DFT results

| Formula | Space group | Functional | Result |
|---|---|---|---|
| Ir₃MnSr₂Ge₄ | P4̄m2, tetragonal | r²SCAN | 3d orbital population per Mn atom (occupied states) 5.6; centre of gravity of the occupied Mn 3d states with respect to the Fermi energy -3.05 eV; 5d orbital population per Ir atom (occupied states) 8.2; centre of gravity of the occupied Ir 5d states with respect to the Fermi energy -2.83 eV; 4s orbital population per Ge atom (occupied states) 1.5; centre of gravity of the occupied Ge 4s states with respect to the Fermi energy -9.14 eV |
| GaPbCl₃ | C2/m, monoclinic | r2SCAN+rVV10 | 3p orbital population per Cl atom (occupied states) 5.4; chlorine 3p band centre (filled states only, valence band top at zero) -2.41 eV |
| Al₄CuMn₃ | P4/mmm, tetragonal | r²SCAN | 3d orbital population per Mn atom (occupied states) 5.8; centre of gravity of the occupied Mn 3d states with respect to the Fermi energy -2.41 eV; 3d orbital population per Cu atom (occupied states) 9.7; centre of gravity of the occupied Cu 3d states with respect to the Fermi energy -4.23 eV; 3p orbital population per Al atom (occupied states) 2.5; centre of gravity of the occupied Al 3p states with respect to the Fermi energy -3.96 eV |
| PdUCl6 | C2/m | r2SCAN+rVV10 | 4d orbital population per Pd atom (occupied states) 8.9; palladium 4d band centre (filled states only, valence band top at zero) -1.56 eV; 6d orbital population per U atom (occupied states) 2.4; 5f orbital population per U atom (occupied states) 2.8; uranium 5f band centre (filled states only, valence band top at zero) -1.60 eV; 3p orbital population per Cl atom (occupied states) 5.2 |
| Au₂Cu₃La₂ | C2/m, monoclinic | r²SCAN | 5d orbital population per Au atom (occupied states) 9.6; centre of gravity of the occupied Au 5d states with respect to the Fermi energy -5.17 eV |
| Cs3Ce3PaSe8 | R-3m | r2SCAN+rVV10 | 5p orbital population per Cs atom (occupied states) 6.0; cesium 5p band centre (filled states only, valence band top at zero) -9.53 eV; 5d orbital population per Ce atom (occupied states) 1.7; 4f orbital population per Ce atom (occupied states) 1.2; cerium 4f band centre (filled states only, valence band top at zero) -0.46 eV; 6d orbital population per Pa atom (occupied states) 2.4 |
| TiBa₂O₄ | P2₁/c, monoclinic | r²SCAN | 5p orbital population per Ba atom (occupied states) 6.0; barium 5p band centre (filled states only, valence band top at zero) -10.38 eV; 3d orbital population per Ti atom (occupied states) 2.2; titanium 3d band centre (filled states only, valence band top at zero) -1.94 eV; 2p orbital population per O atom (occupied states) 5.1; oxygen 2p band centre (filled states only, valence band top at zero) -1.32 eV |
| InZn₂Au₄Mg | R3̄m, rhombohedral | r²SCAN | 5d orbital population per Au atom (occupied states) 9.8; centre of gravity of the occupied Au 5d states with respect to the Fermi energy -5.16 eV; 3d orbital population per Zn atom (occupied states) 10; centre of gravity of the occupied Zn 3d states with respect to the Fermi energy -7.92 eV; 5s orbital population per In atom (occupied states) 1.4; centre of gravity of the occupied In 5s states with respect to the Fermi energy -6.33 eV |
| Sc4SbAsTe2 | P2/m | r²SCAN | 4s orbital population per As atom (occupied states) 1.6; centre of gravity of the occupied As 4s states with respect to the Fermi energy -11.58 eV; 4p orbital population per As atom (occupied states) 4.1; centre of gravity of the occupied As 4p states with respect to the Fermi energy -3.47 eV; 5s orbital population per Te atom (occupied states) 1.7; centre of gravity of the occupied Te 5s states with respect to the Fermi energy -12.47 eV |
| MnYBa₂Te₅ | Cmc2₁, orthorhombic | r2SCAN+rVV10 | 5p orbital population per Ba atom (occupied states) 6.0; centre of gravity of the occupied Ba 5p states with respect to the Fermi energy -12.86 eV; 4d orbital population per Y atom (occupied states) 1.9; 3d orbital population per Mn atom (occupied states) 5.4; centre of gravity of the occupied Mn 3d states with respect to the Fermi energy -3.07 eV; 5s orbital population per Te atom (occupied states) 1.8 |
| TbOCl | P4/nmm, tetragonal | r²SCAN | 5d orbital population per Tb atom (occupied states) 1.2; terbium 5d band centre (filled states only, valence band top at zero) -2.24 eV; 2p orbital population per O atom (occupied states) 4.9; oxygen 2p band centre (filled states only, valence band top at zero) -1.45 eV; 3p orbital population per Cl atom (occupied states) 5.5; chlorine 3p band centre (filled states only, valence band top at zero) -2.01 eV |
| C₁₃H₁₀O₃S₄ | P1̄, triclinic | r2SCAN+rVV10 | 3p orbital population per S atom (occupied states) 3.8; sulfur 3p band centre (filled states only, valence band top at zero) -5.05 eV |
| PdAl6 | Cmcm | r²SCAN | 4d orbital population per Pd atom (occupied states) 9.3; centre of gravity of the occupied Pd 4d states with respect to the Fermi energy -5.06 eV; 3p orbital population per Al atom (occupied states) 2.1; centre of gravity of the occupied Al 3p states with respect to the Fermi energy -4.53 eV |
| La2Pt3In5 | Cmc21 | r²SCAN | 5s orbital population per In atom (occupied states) 1.1; centre of gravity of the occupied In 5s states with respect to the Fermi energy -5.67 eV; 5p orbital population per In atom (occupied states) 2.0; centre of gravity of the occupied In 5p states with respect to the Fermi energy -2.95 eV |
| Zn₃Au₂Hf | P6/mmm, hexagonal | r²SCAN | 5d orbital population per Hf atom (occupied states) 3.4; centre of gravity of the occupied Hf 5d states with respect to the Fermi energy -2.61 eV; 5d orbital population per Au atom (occupied states) 9.6; centre of gravity of the occupied Au 5d states with respect to the Fermi energy -5.90 eV; 3d orbital population per Zn atom (occupied states) 10; centre of gravity of the occupied Zn 3d states with respect to the Fermi energy -7.99 eV |
| Ga₂PdSr₂ | C2/m, monoclinic | r²SCAN | 4d orbital population per Pd atom (occupied states) 9.4; centre of gravity of the occupied Pd 4d states with respect to the Fermi energy -3.25 eV; 4s orbital population per Ga atom (occupied states) 1.5; centre of gravity of the occupied Ga 4s states with respect to the Fermi energy -5.96 eV; 4p orbital population per Ga atom (occupied states) 2.6; centre of gravity of the occupied Ga 4p states with respect to the Fermi energy -1.74 eV |